{"formula": "amorphous SiO2 with 1.4 free OH per nm²", "case": "etch step (*O)3Si(OH) + HF(g) + NH3(g) → (*O)2SiF(OH) + *OH + NH3(g) (HF breaking the Si-O back bond, with NH3 as the proton's relay), at the Si that starts bonded to O at 1.62, O at 1.63, O at 1.65 and O at 1.66 Å, whose 1.66 Å bond breaks, 1.45 nm² cell", "xc": "rev-vdW-DF2//r2SCAN+rVV10", "remark": "r2SCAN+rVV10 missed its lab check on barriers; a higher saddle may lie on the way; one patch of a glass that a learned potential made; one site of one small amorphous model; the saddle covers only a later part of the step; the saddle may be that of another motion; the surface is metastable, as it has a lower form", "E_a from the start of the path [eV]": 0.22, "TS energy relative to isolated reactants [eV]": -1.46}
{"formula": "amorphous As2Se3", "case": "reaction As-Se + NH3 → As-NH2 + H-Se of one molecule with one As-Se bond, at the bond with the lowest transition state found", "xc": "rev-vdW-DF2 on r2SCAN+rVV10 geometries", "remark": "barely checked against measurements; a learned potential made the glass; probably about 0.2 eV too low, to judge by coupled cluster on molecules", "reaction barrier measured from the molecule's most stable state beside the bond [eV]": 1.10}
{"formula": "otherwise H-covered GaN(0001)", "case": "reaction H2O(g) + CH3* → OH* + CH4(g) (exchange with a surface group; the molecule's H atom bonds to the surface group's C atom, and the rest of the molecule stays on the surface) at a surface Ga atom, H on three top atoms in four, a neighbouring Ga bears H, 1.05 nm² cell", "xc": "ωB97M-V//r2SCAN+rVV10", "remark": "not checked against measurements", "ΔE‡ (from the adsorbed state) [eV]": 1.01, "E_TS relative to separated reactants [eV]": -0.38, "reverse activation energy from the adsorbed products [eV]": 0.58}
{"formula": "otherwise H-terminated Ge(001)-(2×1)", "case": "reaction SiH3CH3(g) → SiH2CH3* + H* (dissociative adsorption; SiH2CH3 goes to the Ge atom and H to the Sn atom) at the two atoms of one dimer (bare Ge and bare Sn), 2.56 nm² cell", "xc": "HSE06-D3(BJ)//r2SCAN+rVV10 with a ωB97M-V cluster correction", "remark": "r2SCAN+rVV10 missed its lab check on barriers", "ΔE‡ (from the adsorbed state) [eV]": 1.22, "E_TS relative to separated reactants [eV]": 0.63, "E_a,rev [eV]": 2.17, "energetic span of the reaction path (largest rise from any state to a later one) [eV]": 1.22}
{"formula": "hydroxylated α-Al2O3(0001), with 15.3 bridging OH per nm²", "case": "reaction O-H* + O-AlH2(NEtMe2)* → (O)2AlH(NEtMe2)* + H2 (later ligand exchange; following O-H* + AlH3(NEtMe2) → O-AlH2(NEtMe2)* + H2; the grafted Al is bonded to one O and one OH of the surface), 1.37 nm² cell", "xc": "r2SCAN+rVV10", "remark": "this method missed its lab check on barriers", "reaction barrier [eV]": 0.53}
{"formula": "β-Si3N4(0001) with 6.0 NH2 and 6.0 NH per nm²", "case": "reaction N-SiH2(NEt2)* + N2H4 → N-SiH2(NHNH2)* + HNEt2 (co-reactant's ligand exchange; following N-H* + SiH2(NEt2)2 → N-SiH2(NEt2)* + HNEt2; the grafted Si is bonded to one NH of the surface), 1.50 nm² cell", "xc": "HSE06-D3(BJ)//r2SCAN+rVV10", "remark": "r2SCAN+rVV10 missed its lab check on barriers", "intrinsic activation energy (adsorbed state to transition state) [eV]": 1.48, "TS energy relative to isolated reactants [eV]": 1.05, "reverse activation energy relative to the adsorbed products [eV]": 1.37, "overall activation energy (maximum energy increase from any state to any later state, including desorption) [eV]": 1.48}
{"formula": "H/Si(100)-(2×1) with one H at each end of every dimer", "case": "reaction Si-H* + InEt3 → Si-InEt2* + C2H6 (ligand exchange on a hydrogen-ended surface), 1.18 nm² cell", "xc": "rev-vdW-DF2//r2SCAN+rVV10", "remark": "not checked against measurements", "intrinsic activation energy (adsorbed state to transition state) [eV]": 0.83, "TS energy relative to isolated reactants [eV]": 0.14, "reverse activation energy relative to the adsorbed products [eV]": 1.77, "overall activation energy (maximum energy increase from any state to any later state, including desorption) [eV]": 0.83}
{"formula": "(2×1)-reconstructed Ge(100) surface with each dimer atom capped by a single Br", "case": "etch step (*Ge)2(*GeBr)GeBr + H2O(g) + H2O(g) → (*Ge)2(*GeBr)Ge(OH) + HBr(g) + H2O(g) (H2O replacing Br, with a second H2O as the proton's relay), 1.28 nm² cell", "xc": "HSE06-D3(BJ)//r2SCAN+rVV10 with a ωB97M-V cluster correction", "remark": "r2SCAN+rVV10 missed its lab check on barriers; the saddle may be that of another motion", "barrier height ΔE‡ above the adsorbed pre-reaction complex [eV]": 1.26, "TS energy relative to isolated reactants [eV]": 0.37, "reverse activation energy relative to the adsorbed products [eV]": 0.19, "overall activation energy (maximum energy rise from any state to any later state, desorption included) [eV]": 1.69}
{"formula": "bare GaP(110) surface", "case": "etch step *GaCl2 + HCl(g) → *GaCl2-Cl + H (on 1 P), where Cl is shared with Ga (HCl splitting its H-Cl bond; once the site has reacted with 2 HCl), 1.25 nm² cell", "xc": "RPBE//r2SCAN+rVV10", "remark": "not checked against measurements", "activation barrier from an intermediate [eV]": 1.12, "transition state energy with respect to the separated reactants [eV]": 0.28, "reverse activation energy from an intermediate [eV]": 1.53}
{"formula": "hydroxylated m-HfO2(-111) (2.3 terminal OH nm⁻², 2.3 bridging OH nm⁻²)", "case": "reaction O-H* + NiCp2 → O-Ni(C5H5)* + CpH (first ligand exchange), 1.31 nm² cell", "xc": "r2SCAN+rVV10", "remark": "this method missed its lab check on barriers; a higher saddle may lie on the way; a spin crossing wasn't calculated; the saddle may be that of another motion", "activation energy from an intermediate [eV]": 1.26, "E_TS relative to separated reactants [eV]": 0.17, "reverse activation energy from an intermediate [eV]": 1.33, "overall activation energy, largest rise from any state to a later one, with desorption included [eV]": 1.26}
{"formula": "otherwise clean GaSb(110)", "case": "reaction H* + H* → H2(g) (recombinative desorption) at two bonded surface atoms (Ga-H and Sb-H), 1.58 nm² cell", "xc": "HSE06-D3(BJ)//r2SCAN+rVV10", "remark": "r2SCAN+rVV10 missed its lab check on barriers", "ΔE‡ [eV]": 1.22, "reverse activation energy from the adsorbed products [eV]": 1.29}
{"formula": "amorphous Ta2O5", "case": "reaction Ta-O + CH3OH → Ta-OCH3 + H-O of one molecule with one Ta-O bond, at one 2.03 Å bond picked as typical, with the attacked Ta bonded to 6 O, and the leaving O to 3 Ta at angles of 130° and 135° to the bond", "xc": "PBE0-D3(BJ) on r2SCAN+rVV10 geometries", "remark": "barely checked against measurements; a learned potential made the glass; other bonds change too; probably about 0.2 eV too low, to judge by coupled cluster on molecules; the search is unsure in glasses with a metal; includes the molecule's move from another atom, where it may react more easily; the attacked bond doesn't fully break", "reaction barrier measured from the molecule's most stable state beside the bond [eV]": 1.89}
{"formula": "vitreous Ta3N5", "case": "reaction Ta-N + CH3OH → Ta-OCH3 + H-N of one molecule with one Ta-N bond, at the bond with the lowest transition state found", "xc": "r2SCAN+rVV10", "remark": "barely checked against measurements; a learned potential made the glass; probably about 0.2 eV too low, to judge by coupled cluster on molecules; the search is unsure in glasses with a metal; the molecule may have easier ways to react; the attacked bond doesn't fully break; includes the molecule's move from another atom, where it may react more easily", "reaction barrier measured from the molecule's most stable state beside the bond [eV]": 0.53}
{"formula": "H/InN(0001), with the reaction site excluded from the H coverage", "case": "reaction OH* + H* → H2O(g) (recombinative desorption) at two neighbouring top atoms (In-OH and In-H), H on three top atoms in four, 1.30 nm² cell", "xc": "r2SCAN+rVV10", "remark": "this method missed its lab check on barriers; the surface rearranged as it relaxed", "ΔE‡ [eV]": 1.26, "overall activation energy, largest rise from any state to a later one, with desorption included [eV]": 1.45}
{"formula": "(111)-oriented Si surface capped with H atoms", "case": "reaction Cl(g) + H* → HCl(g) (abstraction by a radical) at a surface Si atom, 1.15 nm² cell", "xc": "HSE06-D3(BJ)//r2SCAN+rVV10", "remark": "r2SCAN+rVV10 missed its lab check on barriers; a lower path may exist; a state is metallic, and so sensitive to the k-mesh; its electronic state is in doubt; other bonds change too; the surface has already gained unpaired spins", "intrinsic activation energy (adsorbed state to transition state) [eV]": 0.90}
{"formula": "fully H-passivated 4H-SiC(000-1) surface, with one H bonded to every outermost C atom", "case": "etch step (*Si)3CH + I(g) → (*Si)3C• + HI(g) (I• taking H), 0.98 nm² cell", "xc": "HSE06-D3(BJ)//r2SCAN+rVV10", "remark": "this method missed its lab check on barriers; its electronic state is in doubt; no saddle was found; on the hexagonally stacked one of this polytype's two terraces; semilocal DFT tends to lower or remove radicals' barriers; the gas has taken charge in one state, which semilocal DFT tends to put too low", "barrier height measured from the adsorbed state [eV]": 1.61}
{"formula": "otherwise bare InP(110)", "case": "reaction AsH3(g) + CH3* → AsH2* + CH4(g) (exchange with a surface group; the molecule's H atom bonds to the surface group's C atom, and the rest of the molecule stays on the surface) at a surface In atom, a neighbouring P bears H, 1.47 nm² cell", "xc": "HSE06-D3(BJ)//r2SCAN+rVV10", "remark": "not checked against measurements", "ΔE‡ (from the adsorbed state) [eV]": 0.92, "E_TS relative to separated reactants [eV]": 0.05, "reverse activation energy from the adsorbed products [eV]": 1.57}